HSE06 run on RbNaO (P4/nmm) finished: calculated least direct gap = 3.80 eV
r2SCAN run on CaB2SeO6 (P21/c), no spin finished: volume = 11.9 Å³ per atom